First-principles data

r²SCAN gives AsNb3Se3 [P63/m] a volume of 21.8 Å³ per atom.